crystal & space group & system & theory & remark & calculated band gap [eV] \\
\hline
Sr$_2$HgAsSb & Cmc2$_1$, No. 36 & (100) surface plane, 4.6 Å film & TASK & - & 0.94 \\
CrIrCo$_2$ & Cmcm, No. 63 & (001) surface plane, 8.0 Å film & PBEsol+DMFT & - & 0.00 \\
CaLaCuTe$_3$ & P2$_1$/m, No. 11 & (010) surface plane, 4.3 Å film & HSE03 & - & 2.40 \\
TiGa2F8 & C2/m & (010) surface, 10.3 Å film & HISS+SOC & - & 2.88 \\
HfZr$_3$O$_8$ & Pm, No. 6 & - & r2SCANh & - & 4.37 \\
In$_3$GaP$_3$Sb & Amm2, No. 38 & - & hybrid DFT (HSE06) & - & 0.85 \\
Ti$_3$NbFe$_2$ & P4/mmm, No. 123 & (110) surface plane, 10.4 Å film & DFT (r2SCAN) & - & 0.00 \\
YCuP & I41md & (110) surface, 5.5 Å film & mTASK & - & 0.37 \\
Bi$_3$SbSe$_6$ & P2$_1$/m, No. 11 & (010) surface plane, 6.1 Å film & hybrid DFT (HSE06) & doubtful: the cells may differ in a second way, such as a distortion that only some of them made, so their differences needn't come from the stated change & 1.64 \\
Ca$_2$LaAg$_2$Al$_7$ & R-3m, No. 166 & - & hybrid DFT (HSE06) & - & 0.00 \\
vacancy-ordered double perovskite cesium hafnium bromide & - & (111) surface plane, 12.4 Å film & r2SCAN+rVV10+SOC & - & 3.60 \\
GaAl$_2$P$_3$ & P31m, No. 157 & (10-10) surface plane, 17.3 Å film & HSEsol & - & 2.33 \\
LaCoBC & P4/nmm, No. 129 & (100) surface plane, 9.3 Å film & DFT (PBEsol) & - & 0.00 \\
Ag2GaS3 & Cc & (010) surface, 12.0 Å film & hybrid DFT (HSE06) & - & 0.00 \\
CdGa$_2$SiAs$_4$ & I-42m, No. 121 & - & hybrid DFT (HSE06) & - & 1.25 \\
Sc2NO & C2/c & (001) surface, 6.7 Å film & r2SCAN+D3(BJ) & - & 0.00 \\
La$_3$Rh$_2$PtSn$_3$ & P-62m, No. 189 & (10-10) surface plane, 6.5 Å film & hybrid DFT (HSE06) & - & 0.00 \\
LaIr$_2$In$_2$ & I4/mmm, No. 139 & (100) surface plane, 8.6 Å film & HSEsol+SOC & - & 0.00 \\
Mg$_2$Cd$_3$S$_4$Se & Imm2, No. 44 & (010) surface plane, 8.2 Å film & hybrid DFT (HSE06) & - & 2.74 \\
HfPdAgAl & F-43m, No. 216 & (110) surface plane, 13.6 Å film & MS-PBEl & - & 0.00 \\
Cr$_2$MoVN$_4$ & P-6m2, No. 187 & (11-20) surface plane, 5.5 Å film & DFT (r2SCAN) & - & 0.00 \\
Rb$_2$TeCl$_2$Br$_4$ & I4/m, No. 87 & (101) surface plane, 12.2 Å film & DFT (PBEsol) & - & 2.21 \\
InSb$_2$Te$_4$ & R-3m, No. 166 & atomically thin sheet, 1 layer & HSE06+D3(BJ) & - & 0.00 \\
ZrTi$_6$Ge$_4$ & R-3m, No. 166 & (0001) surface plane, 14.0 Å film & DFT (r2SCAN) & - & 0.00 \\
K$_2$CoF$_6$ & Fm-3m, No. 225 & - & WC & - & 0.00 \\
Y3CuAl5 & P-62m & (10-10) surface, 18.1 Å film & hybrid DFT (HSE06) & - & 0.00 \\
RuIrNi$_2$Al$_4$ & R-3m, No. 166 & - & hybrid DFT (HSE06) & - & 0.00 \\
Co$_2$GaAl & - & film with its surfaces parallel to the (110) planes, about 8 Å thick, with In for the outermost Al & HSEsol & - & 0.00 \\
SrLaAgIn & - & film with its surfaces parallel to the (110) planes, about 8 Å thick, with Al for the outermost In & hybrid DFT (HSE06) & - & 0.00 \\
Y$_3$CoTe & P2$_1$/m, No. 11 & (010) surface plane, 9.7 Å film & DFT (PBEsol) & - & 0.00 \\
TiV$_2$ & P6$_3$/mmc, No. 194 & - & DFT (PBEsol) & - & 0.00 \\
In$_3$Al$_2$As$_3$Sb$_2$ & Imm2, No. 44 & - & HISS & - & 1.16 \\